Computed values

## β-Si3N4(0001) with 6.0 NH2 and 6.0 NH per nm², band of the scissor of NH2 bonded to Si (the lower in wavenumber of 2 such; 2 modes per cell) at the reacting site after the step Ru(chd)(CO)3 → Ru(chd)(CO)2* + CO (chd = 1,3-cyclohexadiene), 1.5 nm² cell
rev-vdW-DF2 results
remark: such values missed their lab check in r2SCAN+rVV10; the product may have lower forms
intensity-weighted band center in the harmonic approximation: 1480 cm-1

## hydroxylated α-cristobalite SiO₂(101) (single silanols, 4.9 OH/nm²), gain peak (mostly the O-H stretch of hydrogen-bonded OH bonded to Si) in the infrared difference spectrum (after less before, reacting groups only, field normal to the surface, 20 cm-1 line width) of the step O-HfCl(OH)2* + H2O → O-Hf(OH)3* + HCl (earlier: HfCl4 binds at O-H and loses Cl as HCl, then H2O replaces the grafted group's Cl with OH, releasing HCl (twice)), slab model with a cell area of 1.6 nm²
r2SCAN+rVV10 results
remark: such values missed their lab check in r2SCAN+rVV10; the product may have lower forms
harmonic wavenumber: 3333 cm-1

## Al(111) (clean), gain peak (mostly the antisymmetric deformation of CH3 bonded to N) in the infrared difference spectrum (after less before, reacting groups only, field normal to the surface, 20 cm-1 line width) of the step SiMe3* → SiMe2* + Me* (earlier: SiMe3(NMe2) dissociates at its bond to NMe2), slab model with a cell area of 1.1 nm²
r2SCAN+rVV10 results
remark: such values missed their lab check in r2SCAN+rVV10; the product may have lower forms
harmonic wavenumber: 1484 cm-1

## a-InGaZnO₄ terminated by OH at an areal density of 6.9 nm⁻², band of the C-C stretch of CH3 bonded to C (mixed with the rock of CH3 bonded to C; the higher in wavenumber of 2 such; one mode per cell) at the reacting site after the step O-AlMe(OiPr)* + H2O → O-Al(OH)(OiPr)* + CH4 (earlier: AlMe2(OiPr) monomer binds at O-H and loses Me as CH4), slab model with a cell area of 1.2 nm²
r2SCAN+rVV10 results
remark: such values missed their lab check in r2SCAN+rVV10; one small patch, and a learned potential made the glass; the product may have lower forms
harmonic wavenumber: 1161 cm-1
harmonic band position after H → D exchange: 923 cm-1

## hydroxylated (0001) surface of α-Al₂O₃ at a bridging OH coverage of 15.3 nm⁻², gain peak (mostly the scissor of CH2 bonded to C and Zn) in the infrared difference spectrum (after less before, reacting groups only, field normal to the surface, 20 cm-1 line width) of the step O-SiMe3* + ZnEt2 → O-ZnEt* + SiMe3Et (earlier: SiMe3(NMe2) binds at O-H and loses NMe2 as HNMe2), slab model with a cell area of 1.4 nm²
r2SCAN+rVV10 results
remark: such values missed their lab check in r2SCAN+rVV10; the product may have lower forms
harmonic wavenumber: 1447 cm-1

## (NH₂ + H)/Si(100)-(2×1) with one pair on every dimer and all pairs oriented alike along the row, band of the N-H stretch of NH bonded to Hf and Si (one mode per cell) at the reacting site after the step N-H* + Hf(NEtMe)4 → N-Hf(NEtMe)3* + HNEtMe, slab model with a cell area of 1.2 nm²
rev-vdW-DF2 results
remark: the product may have lower forms
harmonic wavenumber: 3364 cm-1

## Mo(110) (clean), band of the bend of CH bonded to two C and two Mo (mixed with the bend of CH bonded to two C and Mo; C-C stretch of CH bonded to two C and Mo; the 4th highest in wavenumber of 7 such; 2 modes per cell) at the reacting site after the step RuCp2 → Ru(C5H5)* + C5H5*, slab model with a cell area of 1.1 nm²
r2SCAN+rVV10 results
remark: such values missed their lab check in r2SCAN+rVV10; the product may have lower forms
intensity-weighted band center in the harmonic approximation: 1037 cm-1

## bixbyite In2O3 (space group Ia-3), Si on In's site next to Si on In's site, charge +2, C1 symmetry, further mode above the host's phonon bands: the only one, largest on an O with 3 In as neighbours
r²SCAN results
remark: further local modes may be missing
harmonic wavenumber: 674 cm-1

## rhombohedral LaAlO₃ (space group R3̄c, No. 167), H–H complex (Hᵢ–Hᵢ), charge 0, Ci symmetry, local vibrational mode: the 2nd highest of 5, a hindered rotation of H2, far from harmonic
HSE06 at r2SCAN's lattice results
harmonic wavenumber: 1809 cm-1

## m-ZrO₂, C–Y complex (C(O)–Y(Zr)), charge +3, at a 3-fold site of O, C1 symmetry, local vibrational mode: the 2nd highest of 3, mainly a stretch of O-C
RPBE at r2SCAN's lattice results
remark: its lab check passed, but had no case like this
harmonic wavenumber: 1147 cm-1

## wurtzite GaN (space group P63mc), Sn on Ga's site next to interstitial F, charge 0, Cs symmetry, local vibrational mode: the 2nd highest of 6, mostly of atoms other than the defect's F
HSE06 at r2SCAN's lattice results
harmonic wavenumber: 796 cm-1

## Ir(111), with a quarter layer of O in fcc hollows (2×2), band of the skeletal bend at CH bonded to two C and Ru (mixed with the antisymmetric Ru-C stretch of CH bonded to two C and Ru; the 3rd highest in wavenumber of 3 such; 2 modes per cell) at the reacting site after the step Ru(EtCp)2 → C14H17Ru* + H* (Ru(EtCp)2 dissociates at a C-H bond of an ethyl's CH3), 1.0 nm² cell
rev-vdW-DF2 results
remark: such values missed their lab check in r2SCAN+rVV10; the product may have lower forms
intensity-weighted band center in the harmonic approximation: 575 cm-1

## Ru(0001) (clean), gain peak (mostly the antisymmetric deformation of CH3 bonded to N) in the infrared difference spectrum (after less before, reacting groups only, field normal to the surface, 20 cm-1 line width) of the step Ti(NMe2)4 → Ti(NMe2)3* + NMe2*, slab model with a cell area of 1.0 nm²
r2SCAN+rVV10 results
remark: such values missed their lab check in r2SCAN+rVV10; the product may have lower forms
harmonic wavenumber: 1486 cm-1

## zinc-blende GaAs, Ga–Li complex (Ga(As)–Liᵢ), charge -1, C3v symmetry, local vibrational mode: the highest of 3, mainly a stretch of Ga-Li
r²SCAN results
harmonic wavenumber: 416 cm-1
ω_harm (64-site cell, 1 k-point): 414 cm-1
harmonic wavenumber ν̃ of the ⁶Li-labeled defect (⁶Li replacing ⁷Li): 445 cm-1

## bare monoclinic HfO2(-111), band of the Hf-Cl stretch of Cl bonded to Hf (one mode per cell) at the reacting site after the step MoCl5 → MoCl4* + Cl*, 1.3 nm² cell
r2SCAN+rVV10 results
remark: such values missed their lab check in r2SCAN+rVV10; the product may have lower forms; less sure, as it couples to atoms that were held
harmonic wavenumber: 332 cm-1

## TiN(111) with one monolayer of O continuing the lattice at the next N sites, every third O carrying H, band of the antisymmetric deformation of CH3 bonded to Si (6 modes per cell) at the reacting site after the step O-H* + SiMe3(NMe2) → O-SiMe3* + HNMe2, slab model with a cell area of 0.9 nm²
PBEsol results
remark: such values missed their lab check in r2SCAN+rVV10; an idealized termination; the product may have lower forms
intensity-weighted band center in the harmonic approximation: 1401 cm-1

## 2×1 reconstruction of clean Si₀.₂₅Ge₀.₇₅(001), band of the torsion of BH2 bonded to Si (one mode per cell) at the reacting site after the step BH3(g) → BH2* + H* (at the two atoms of one dimer (bare Si and bare Si)), slab model with a cell area of 2.5 nm²
rev-vdW-DF2 results
remark: the product may have lower forms
harmonic wavenumber: 475 cm-1

## zinc-blende InP, Mg–O complex (Mg(In)–O(P)), charge 0, C3v symmetry, local vibrational mode: the 2nd highest of 4, 2-fold degenerate, in a phonon gap
r²SCAN results
remark: its lab check passed, but had no case like this
harmonic wavenumber: 257 cm-1
ω_harm (64-site cell, 1 k-point): 268 cm-1
harmonic frequency ω with the defect oxygen atom labeled as ¹⁸O instead of ¹⁶O: 249 cm-1
harmonic mode frequency ω (defect Mg as ²⁶Mg instead of ²⁴Mg): 257 cm-1

## bare Ge(100), with buckled dimers (p(2×2)), band of the Hf-N stretch of N bonded to two C, Ge and Hf (mixed with the skeletal bend at N bonded to two C, Ge and Hf; skeletal bend at Ge bonded to three Ge and N; one mode per cell) at the reacting site after the step Hf(NMe2)4 → Hf(NMe2)3* + NMe2*, 1.3 nm² cell
rev-vdW-DF2 results
remark: the product may have lower forms
harmonic wavenumber: 474 cm-1

## 2H-WS₂, N atom occupying a S lattice site, 2H polytype, at the measured lattice, charge 0, C3v symmetry, local vibrational mode: the 2nd highest of 3, 2-fold degenerate
PBEsol results
harmonic wavenumber: 592 cm-1

## 4H-SiC(0001) surface with each topmost Si atom terminated by one OH group, band of the bend of OH bonded to Si (mixed with the rock of CH3 bonded to N; the highest in wavenumber of 4 such; one mode per cell) at the reacting site after the step O-H* + Hf(NMe2)4 → O-Hf(NMe2)3* + HNMe2, slab model with a cell area of 1.0 nm²
r2SCAN+rVV10 results
remark: an idealized termination; the product may have lower forms
harmonic wavenumber: 1224 cm-1

## Co(0001) (clean), band of the C-C stretch of CH bonded to two C (mixed with the bend of CH bonded to two C and Co; the highest in wavenumber of 4 such; 2 modes per cell) at the reacting site after the step aniline → NHPh* + H* (aniline dissociates at a bond to H), slab model with a cell area of 0.8 nm²
PBEsol results
remark: such values missed their lab check in r2SCAN+rVV10; the product may have lower forms
intensity-weighted band center in the harmonic approximation: 1405 cm-1

## zincite (ZnO), N–vacancy complex (N(O)–V(O)), charge +1, Cs symmetry, local vibrational mode: the 3rd highest of 3 found about its light atoms, mostly of atoms other than the defect's N, in a phonon gap
HSE06 at r2SCAN's lattice results
remark: its lab check passed, but had no case like this
harmonic wavenumber: 284 cm-1

## ZnTe (space group F-43m), Al on Zn's site next to a vacancy of Te, charge +1, Cs symmetry, local vibrational mode: the highest of 4
HSE06 at r2SCAN's lattice results
remark: the structure may be metastable in r2SCAN
ω_harm (64-site cell, 1 k-point): 277 cm-1

## alpha-SnO, In–N complex (In(Sn)–N(O)), charge 0, Cs symmetry, local vibrational mode: the 2nd highest of 2
HSE06 at r2SCAN's lattice results
remark: its lab check passed, but had no case like this
harmonic wavenumber: 589 cm-1